nitrogen(III) fluoride (No. 148) by the Bethe-Salpeter equation for an X-ray absorption spectrum (on r²SCAN's bands) => σ_abs at the first F K-edge XAS peak (BSE) 4.81 Mb